Calculated properties

| Crystal | Symmetry | System | Theory | Remark | Result |
|---|---|---|---|---|---|
| anorpiment (As2S3) | - | electron carriers | HSE06 with spin–orbit coupling | - | Seebeck coefficient at 300 K and a carrier concentration of 1e+18 cm⁻³ -564 μV K⁻¹; Seebeck coefficient at 300 K and a carrier concentration of 1e+21 cm⁻³ -43 μV K⁻¹ |
| C6H10N3O6PZn | P-1 | holes | r²SCAN with spin–orbit coupling | The holes are so heavy that they may hop rather than move in bands, which the calculation assumes | Seebeck coefficient at 300 K and a carrier concentration of 1e+21 cm⁻³ 141 μV K⁻¹ |